Q: What does r2SCAN ΔSCF give for the O atom (of those within 4 Å) whose 1s level changes most at an O vacancy holding one H (charge -1; with two electrons trapped on metals) in amorphous gallium zinc oxide with an atomic Ga:Zn ratio of 2:1 (remark: not checked against measurements; a learned potential made the glass; without the cell's charged background, about 0.2 eV higher per unit of positive charge; some sites may ionize in a larger cell; some sites include a lasting rearrangement of the glass)?
A: The average O 1s binding energy shift of 26 sites with respect to the O average in the defect-free film is -0.45 eV, the ΔBE(O 1s) relative to the O mean in the defect-free film (min of 26 sites) is -1.25 eV, the O 1s core-level shift (CLS) from the mean O 1s BE of the defect-free film, maximum across 26 sites is 0.58 eV, the O 1s XPS binding energy shift from the oxygen average of the defect-free film, mean of the 11 sites coordinated to 2 Ga and 1 Zn is -0.52 eV, the O 1s XPS binding energy shift from the oxygen average of the defect-free film, mean of the 3 sites coordinated to 2 Ga and 2 Zn is -0.33 eV and the O 1s BE shift vs. the defect-free film's O mean (average of the 7 sites with 3 Ga as bonded neighbors) is -0.06 eV.

Q: What does PBEsol ΔSCF on HSE06 geometries give for an O atom (bonded to 1 Si at 1.67 Å and 2 Hf at 2.12 to 2.31 Å; 5.3 Å from the defect's centre; 0.5 Å into the monoclinic HfO2 from the interface) at an O vacancy (charge 0; 1.9 Å into the amorphous SiO2 from the interface) in a stack of m-HfO$_{2}$(001) on a-SiO$_{2}$ (remark: atoms' shifts narrowly missed their lab check; one small model of the interface)?
A: The XPS binding-energy shift of O 1s from the same atom's defect-free value is -0.04 eV, the O 1s core-level shift in the initial-state approximation, with respect to the same atom in the absence of the defect is -0.04 eV and the final-state (screening) contribution to the O 1s binding energy shift relative to the same atom in the defect-free structure is 0.00 eV.

Task: estimate the PBEsol ΔSCF on r2SCAN geometries result for Si$_{\mathrm{Y}}$-Ge$_{\mathrm{Y}}$ in cubic yttria (charge -2, on the Y site with 6 O at 2.25 to 2.33 Å, atom: O with 1 Si at 1.65 Å and 2 Y at 2.41 Å, 1.7 Å from the defect) (remark: such values missed their lab check).
Answer: ΔE$_{B}$(O 1s) relative to the perfect crystal -0.05 eV

Q: What does PBEsol ΔSCF on HSE06 geometries give for an O atom (bonded to 3 Zr at 1.96 to 2.27 Å; 1.7 Å from the defect's centre; 0.5 Å into the amorphous ZrO2 from the interface) at an O vacancy (charge +2; 0.9 Å into the amorphous Al2O3 from the interface) in a stack of amorphous ZrO2 on amorphous Al2O3 (remark: atoms' shifts narrowly missed their lab check; one small model of the interface; includes a wider rearrangement of the stack; atoms move off their sites)?
A: The XPS binding-energy shift of O 1s from the same atom's defect-free value is 0.84 eV, the O 1s core-level shift in the initial-state approximation, with respect to the same atom in the absence of the defect is 0.69 eV and the final-state (screening) contribution to the O 1s binding energy shift relative to the same atom in the defect-free structure is 0.15 eV.

Q: What does r2SCAN ΔSCF give for an O atom (of a hydroxyl; neighbours In at 2.20 Å (which has 5 O), In at 2.20 Å (6 O), Ga at 2.29 Å (5 O); H at 0.994 Å; 0.99 Å from the defect) at interstitial H (charge -1; as a hydroxyl; nearest metals In at 2.6 Å, In at 2.6 Å, Ga at 2.7 Å, Ga at 2.8 Å and Ga at 3.0 Å) in a-InGaZnO (In:Ga:Zn = 1:2:1) (remark: a learned potential made the glass; metals trap two of the electrons, and in HSE06 such forms are almost never as stable as charge +1; includes a lasting rearrangement of the glass; without the cell's charged background, about 0.2 eV higher per unit of positive charge)?
A: The O 1s binding energy relative to the average for oxygen in the defect-free film is 0.82 eV.

Task: estimate the r2SCAN ΔSCF on HSE06 geometries result for an O atom (bonded to 2 Si at 1.62 Å with an angle of 138°; 2.2 Å from the defect's centre; 1.8 Å into the amorphous SiO2 from the interface) at a Si dangling bond (backed by two O and one Si) with added Cl (charge 0; 1.8 Å into the amorphous SiO2 from the interface) in a stack of SiO2 on Si0.75Ge0.25(110) strained to Si (remark: atoms' shifts narrowly missed their lab check; one small model of the interface).
Answer: core-level shift (CLS) of O 1s from its mean binding energy inside the pristine (defect-free) amorphous SiO$_{2}$ -0.44 eV

Task: estimate the r2SCAN ΔSCF on r2SCAN+rVV10 geometries result for an O atom (bonded to C) of intact adsorbed CO on pristine p(2×2)-reconstructed Ge(100) with buckled dimers (coverage = 0.78/nm2) (remark: not checked against measurements; less sure, as electrons probably drifted into a level that the hole pulls down).
Answer: O 1s core-electron binding energy shift (ΔCEBE) relative to O bound to C in an isolated CO molecule -4.35 eV and final-state effect on the O 1s core-electron binding energy shift from O bonded to C in gaseous CO -5.09 eV

Task: estimate the r2SCAN ΔSCF on r2SCAN+rVV10 geometries result for an O atom (in FeHO; bonded to H and Fe; accepting an H bond from O) of the adsorbed product of the step O-Fe(C5H5)* + H2O → O-Fe(OH)* + CpH (earlier: FeCp2 binds at O-H and loses Cp as CpH) on α-cristobalite SiO2(101) with 4.9 single silanols per nm² (coverage 0.61 per nm²) (remark: not checked against measurements; the product may have lower forms).
Answer: O 1s chemical shift referenced to the oxygen atom bonded to 2 H in the free H$_{2}$O molecule -2.79 eV, initial-state contribution to the oxygen 1s chemical shift from oxygen with 2 bonded hydrogen neighbours in H$_{2}$O vapour -0.29 eV and final-state effect on the O 1s core-electron binding energy shift from O bonded to 2 H in gaseous H$_{2}$O -2.50 eV

Task: estimate the LAK ΔSCF on r2SCAN geometries result for an O atom (neighbours Zn at 2.00 Å (which has 4 O), Zn at 2.08 Å (6 O), In at 2.11 Å (5 O), In at 2.16 Å (5 O); 2.46 Å from the defect) at an O vacancy (charge +2; the missing O was bonded to 2 In and 1 Zn; nearest metals In at 2.3 Å, Zn at 2.6 Å, Zn at 2.8 Å, In at 2.9 Å and Zn at 3.2 Å) in a-InGaZnO (In:Ga:Zn = 2:1:2) (remark: not checked against measurements; a learned potential made the glass; without the cell's charged background, about 0.2 eV higher per unit of positive charge).
Answer: O 1s binding energy relative to the average for oxygen in the defect-free film 0.21 eV

Task: estimate the r2SCAN ΔSCF on HSE06 geometries result for an O atom (bonded to 2 Hf at 1.97 to 2.04 Å and 1 Zn at 2.08 Å; 2.5 Å from the defect's centre; 1.6 Å into the amorphous HfO2 from the interface) at interstitial O (charge -2; 0.7 Å into the amorphous HfO2 from the interface) in a stack of amorphous HfO2 on amorphous In3GaZn2O8 (remark: atoms' shifts narrowly missed their lab check; one small model of the interface; includes a wider rearrangement of the stack).
Answer: core-level shift (CLS) of O 1s from its mean binding energy inside the pristine (defect-free) amorphous HfO$_{2}$ -0.96 eV

Task: estimate the HSE06 ΔSCF on r2SCAN geometries result for V$_{\mathrm{O}}$-Sc$_{\mathrm{Hf}}$ in monoclinic hafnia (charge -1, on the O site with 4 Hf at 2.14 to 2.25 Å, atom: O with 2 Hf at 2.02 to 2.10 Å and 1 Sc at 2.06 Å, 2.1 Å from the defect) (remark: such values missed their lab check).
Answer: O 1s XPS chemical shift vs. the equivalent site in the defect-free crystal -0.59 eV and O 1s binding energy minus its site-averaged value in the defect-free lattice -0.85 eV

Task: estimate the LAK ΔSCF on r2SCAN geometries result for an O atom (of a hydroxyl; neighbours In at 2.22 Å (which has 5 O), In at 2.30 Å (6 O), In at 2.38 Å (6 O); H at 0.980 Å; 0.98 Å from the defect) at interstitial H (charge +1; as a hydroxyl; nearest metals In at 2.4 Å, In at 2.6 Å, In at 2.7 Å, In at 2.9 Å and In at 3.0 Å) in non-crystalline In$_{2}$O$_{3}$ (remark: a learned potential made the glass; without the cell's charged background, about 0.2 eV higher per unit of positive charge).
Answer: O 1s binding energy relative to the average for oxygen in the defect-free film 1.73 eV

Q: What does PBEsol ΔSCF on HSE06 geometries give for an O atom (bonded to 3 Si at 1.75 to 1.92 Å; 4.7 Å from the defect's centre; 0.7 Å into the amorphous Si4O5N2 from the interface) at an N vacancy (charge +1; 1.6 Å into the amorphous Si4O5N2 from the interface) in a stack of Si$_{4}$O$_{5}$N$_{2}$-on-silicon system with (001) substrate orientation (remark: atoms' shifts narrowly missed their lab check; one small model of the interface)?
A: The XPS binding-energy shift of O 1s from the same atom's defect-free value is 1.84 eV, the O 1s core-level shift in the initial-state approximation, with respect to the same atom in the absence of the defect is 2.30 eV and the final-state (screening) contribution to the O 1s binding energy shift relative to the same atom in the defect-free structure is -0.46 eV.

Q: What does HSE06 ΔSCF give for an O atom (bonded to 3 Al at 1.76 to 1.87 Å; 3.2 Å from the defect's centre; 5.0 Å into the amorphous Al2O3 from the interface) at an O vacancy (charge 0; 2.8 Å into the amorphous Al2O3 from the interface) in a stack of Al$_{2}$O$_{3}$/As-terminated In$_{0.5}$Ga$_{0.5}$As(001) (remark: atoms' shifts narrowly missed their lab check; one small model of the interface; the alloy is an ordered stand-in; not converged with the cell's size)?
A: The XPS binding-energy shift of O 1s from the same atom's defect-free value is -0.66 eV.

Q: What does HSE06 ΔSCF on r2SCAN geometries give for F$_{\mathrm{O}}$-B$_{\mathrm{Mg}}$ in MgO (magnesium oxide) (Fm$\bar{3}$m, cubic) (charge +2, atom: O with 1 B at 1.41 Å and 4 Mg at 2.19 to 2.24 Å, 1.4 Å from the defect) (remark: such values missed their lab check)?
A: The ΔE$_{B}$(O 1s) relative to the perfect crystal is 2.78 eV.

Q: What does r2SCAN ΔSCF on HSE06 geometries give for an added O atom (bonded to 2 Si at 1.61 to 1.62 Å with an angle of 162°; 2.0 Å into the Si from the interface) at interstitial O (charge 0; 2.0 Å into the Si from the interface) in a stack of SiO2 on Si(110) (remark: atoms' shifts narrowly missed their lab check; one small model of the interface; includes this model's interface dipole)?
A: The core-level shift (CLS) of O 1s from its mean binding energy inside the pristine (defect-free) amorphous SiO$_{2}$ is -1.38 eV.

Task: estimate the HSE06 ΔSCF result for an O atom (bonded to 1 H at 0.98 Å, 2 Zn at 2.04 to 2.06 Å and 1 In at 2.22 Å; bonded to the added H; 5.1 Å into the amorphous InGaZnO4 from the other interface) at an O vacancy with added 2 H (charge +4; 6.0 Å into the amorphous InGaZnO4 from the interface) in a stack of amorphous SiO2 on amorphous InGaZnO4 (remark: atoms' shifts narrowly missed their lab check; one small model of the interface; includes a wider rearrangement of the stack; an unsure alignment; the passivant doesn't stay bonded at the defect).
Answer: XPS binding-energy shift of O 1s from the same atom's defect-free value 2.47 eV

Task: estimate the r2SCAN ΔSCF result for an O atom (neighbours Zn at 1.92 Å (which has 4 O), In at 2.08 Å (4 O), In at 2.15 Å (5 O), Zn at 2.19 Å (5 O); 3.19 Å from the defect) at interstitial H (charge -1; as H on metal; nearest metals In at 1.8 Å, Zn at 1.9 Å, Zn at 2.1 Å, In at 2.9 Å and In at 2.9 Å) in amorphous In-Zn oxide (In:Zn = 1:2) (remark: not checked against measurements; a learned potential made the glass; usually not the lowest form at this charge; without the cell's charged background, about 0.2 eV higher per unit of positive charge).
Answer: O 1s binding energy relative to the average for oxygen in the defect-free film -0.02 eV

Task: estimate the PBEsol ΔSCF on HSE06 geometries result for an O atom (bonded to 2 Si at 1.65 to 1.66 Å with an angle of 145°; 1.7 Å from the defect's centre; 0.1 Å into the Si from the Si/SiO2 interface at the channel's upper face) at a Si dangling bond (backed by two Si and one O) (charge 0; spin moment 1 μB; 0.6 Å into the Si from the Si/SiO2 interface at the channel's upper face) in a stack of HfO$_{2}$/SiO$_{2}$ bilayer on (001) silicon (remark: atoms' shifts narrowly missed their lab check; one small model of the interface; the mean of any spin-split line; includes this model's interface dipole).
Answer: O 1s XPS peak shift on the binding-energy scale, measured from the mean position inside the defect-free amorphous SiO$_{2}$ covering the top of the channel -1.11 eV

Q: What does HSE06 ΔSCF on r2SCAN geometries give for an O atom (neighbours Ga at 1.80 Å (which has 4 O), Ga at 1.80 Å (4 O); 2.68 Å from the defect) at an O vacancy with one H 3.2 Å away (charge -1; as H on metal; the missing O was bonded to 3 Ga; the metals nearest to the vacant site are Ga at 1.6 Å, In at 1.8 Å, Ga at 2.1 Å, Ga at 3.1 Å and Ga at 3.4 Å) in amorphous In-Ga oxide (In:Ga = 1:5) (remark: not checked against measurements; a learned potential made the glass; metals trap two of the electrons, and in HSE06 such forms are almost never as stable as charge +1; without the cell's charged background, about 0.2 eV higher per unit of positive charge)?
A: The O 1s binding energy relative to the average for oxygen in the defect-free film is -0.92 eV.

Task: estimate the RPBE ΔSCF on r2SCAN+rVV10 geometries result for an O atom (bonded to O, and to Co of the surface; one of 2 alike) of intact adsorbed O3 on bare Co(0001) (coverage 1.19 per nm²) (remark: not checked against measurements; at best metastable, as a reacted form is lower).
Answer: O 1s XPS BE shift (ref. O bonded to O in O$_{3}$ gas, adsorbate-free surface WF added) -6.17 eV

Task: estimate the HSE06 ΔSCF on r2SCAN geometries result for an O atom (neighbours Ga at 1.90 Å (which has 4 O), Zn at 2.06 Å (4 O), In at 2.10 Å (4 O), In at 2.29 Å (5 O); 2.2 Å from the defect) at an O vacancy (charge +2; the missing O was bonded to 2 In, 1 Ga and 1 Zn; nearest metals In at 2.1 Å, Zn at 2.3 Å, Ga at 2.5 Å, In at 2.7 Å and In at 3.4 Å) in a-InGaZnO (In:Ga:Zn = 4:2:3) (remark: not checked against measurements; a learned potential made the glass; without the cell's charged background, about 0.2 eV higher per unit of positive charge).
Answer: O 1s binding energy relative to the average for oxygen in the defect-free film 0.88 eV

Task: estimate the LAK ΔSCF on r2SCAN geometries result for an O atom (neighbours Zn at 2.09 Å (which has 4 O), In at 2.11 Å (5 O), In at 2.16 Å (5 O), In at 2.21 Å (6 O)) in amorphous indium zinc oxide with an atomic In:Zn ratio of 5:1 (melt-quench model no. 6, without defects) (remark: not checked against measurements; a learned potential made the glass).
Answer: O 1s binding energy relative to the average for oxygen in the defect-free film 0.58 eV

Task: estimate the HSE06 ΔSCF on r2SCAN geometries result for an O atom (neighbours Ga at 1.80 Å (which has 4 O), Ga at 1.85 Å (4 O), In at 2.28 Å (5 O); 3.38 Å from the defect) at an O vacancy (charge +2; the missing O was bonded to 1 In and 2 Ga; nearest metals Ga at 2.4 Å, In at 2.5 Å, Ga at 3.4 Å, In at 3.4 Å and Ga at 3.4 Å) in a-InGaZnO (In:Ga:Zn = 2:3:1) (remark: not checked against measurements; a learned potential made the glass; includes a lasting rearrangement of the glass; without the cell's charged background, about 0.2 eV higher per unit of positive charge).
Answer: O 1s binding energy relative to the average for oxygen in the defect-free film -0.14 eV

Q: What does PBEsol ΔSCF on HSE06 geometries give for an O atom (bonded to 1 H at 0.98 Å and 2 Hf at 2.09 to 2.31 Å; bonded to the added H; 4.1 Å into the amorphous HfO2 from the interface) at an O vacancy with added 2 H (charge +4; 5.3 Å into the amorphous HfO2 from the interface) in a stack of a-HfO$_{2}$/a-InGaZnO$_{4}$ stack (remark: atoms' shifts narrowly missed their lab check; one small model of the interface; includes a wider rearrangement of the stack; the passivant doesn't stay bonded at the defect)?
A: The core-level shift (CLS) of O 1s from its mean binding energy inside the pristine (defect-free) amorphous HfO$_{2}$ is 1.72 eV, the O 1s initial-state shift with respect to the average binding energy in the interior of the amorphous HfO$_{2}$ without the defect is 1.14 eV and the O 1s binding energy shift arising from final-state effects, relative to the average line inside the amorphous HfO$_{2}$ in the absence of the defect is 0.58 eV.

Task: estimate the PBEsol ΔSCF on r2SCAN+rVV10 geometries result for an O atom (in C5H7CuO2; bonded to C and Cu; one of 2 alike) of the adsorbed product of the step Cu(acac)2 → Cu(acac)* + acac* on pristine Ir(111) (coverage = 0.98/nm2) (remark: not checked against measurements; the product may have lower forms).
Answer: work-function-corrected O 1s binding energy shift vs. O with 2 bonded H neighbours in H$_{2}$O vapour (Φ of the adsorbate-free surface added) -3.20 eV

Q: What does HSE06 ΔSCF on r2SCAN geometries give for an O atom (of a hydroxyl; neighbours In at 2.08 Å (which has 6 O), In at 2.29 Å (6 O), In at 2.51 Å (7 O); H at 0.982 Å; 0.98 Å from the defect) at interstitial H (charge +1; as a hydroxyl; nearest metals Zn at 2.5 Å, In at 2.5 Å, Ga at 2.7 Å, In at 2.7 Å and In at 2.9 Å) in a-InGaZnO (In:Ga:Zn = 2:1:1) (remark: a learned potential made the glass; includes a lasting rearrangement of the glass; without the cell's charged background, about 0.2 eV higher per unit of positive charge)?
A: The O 1s binding energy relative to the average for oxygen in the defect-free film is 0.71 eV.

Task: estimate the HSE06 ΔSCF result for an O atom (bonded to 3 Al at 1.74 to 1.84 Å; 3.3 Å from the defect's centre; 1.4 Å into the amorphous Al2O3 from the interface at the N face (000-1) of Al0.25Ga0.75N) at an N dangling bond (backed by two Ga and one Al) with O in place of the N (charge 0; 1.2 Å into the Al0.25Ga0.75N from the interface at the N face (000-1) of Al0.25Ga0.75N) in a stack of Al$_{2}$O$_{3}$/Al$_{0.25}$Ga$_{0.75}$N(0001) stack (remark: atoms' shifts narrowly missed their lab check; one small model of the interface; the glass has partly ordered).
Answer: XPS binding-energy shift of O 1s from the same atom's defect-free value -0.06 eV

Q: What does r2SCAN ΔSCF on r2SCAN+rVV10 geometries give for an O atom (in CH3O3S; bonded to S) of the adsorbed product of the step OH* + MeSO3H → O3SMe* + H2O on hydroxylated anatase TiO2(001), with 4.7 terminal OH per nm² (coverage 0.78 per nm²) (remark: not checked against measurements; the real surface's full reconstruction is left out; the product may have lower forms)?
A: The shift in oxygen 1s binding energy from that of oxygen bonded to sulfur in methanesulfonic acid vapor is -0.97 eV, the initial-state part of the O 1s shift (relative to O bonded to S in gaseous MeSO3H) is 0.43 eV and the final-state (screening) part of the O 1s shift (relative to O bonded to S in gaseous MeSO3H) is -1.40 eV.

Q: What does PBEsol ΔSCF on r2SCAN+rVV10 geometries give for an O atom (bonded to C, and to 3 Mo of the surface) of intact adsorbed 2,2,6,6-tetramethyl-3,5-heptanedione (enol) on pristine Mo(110) (coverage = 0.65/nm2) (remark: not checked against measurements)?
A: The core-level O 1s binding-energy shift (relative to O bonded to C in gaseous Hthd, after adding the adsorbate-free surface's work function) is -0.58 eV.

Task: estimate the LAK ΔSCF on r2SCAN geometries result for an O atom (neighbours Ga at 1.80 Å (which has 4 O), Ga at 1.89 Å (5 O), Zn at 1.99 Å (5 O); 2.7 Å from the defect) at interstitial H (charge -1; as H on metal; nearest metals Ga at 1.6 Å, Ga at 2.5 Å, Zn at 2.7 Å, Ga at 2.8 Å and Zn at 3.0 Å) in amorphous gallium zinc oxide with an atomic Ga:Zn ratio of 1:1 (remark: not checked against measurements; a learned potential made the glass; usually not the lowest form at this charge; includes a lasting rearrangement of the glass; without the cell's charged background, about 0.2 eV higher per unit of positive charge).
Answer: O 1s binding energy relative to the average for oxygen in the defect-free film -0.73 eV

Task: estimate the r2SCAN ΔSCF result for an O atom (neighbours Ga at 1.86 Å (which has 4 O), Zn at 2.01 Å (4 O), Zn at 2.04 Å (4 O), In at 2.23 Å (4 O); 3.32 Å from the defect) at an O vacancy with one H 3.3 Å away (charge -1; as H on metal; the missing O was bonded to 2 In and 2 Zn; the metals nearest to the vacant site are In at 1.6 Å, Zn at 1.8 Å, Zn at 2.0 Å, Zn at 2.3 Å and Zn at 3.6 Å) in amorphous In-Ga-Zn oxide (In:Ga:Zn = 5:1:6) (remark: not checked against measurements; a learned potential made the glass; it may ionize in a larger cell; metals trap two of the electrons, and in HSE06 such forms are almost never as stable as charge +1; without the cell's charged background, about 0.2 eV higher per unit of positive charge).
Answer: O 1s binding energy relative to the average for oxygen in the defect-free film 0.29 eV